{"formula": "Cu2SiTe4", "sg": "I-42m", "xc": "r²SCAN+rVV10", "E_form [eV atom⁻¹]": -0.05}
{"formula": "LaPd8Ga4", "sg": "I4/mmm", "xc": "DFT (r2SCAN)", "E_form [eV atom⁻¹]": -0.69}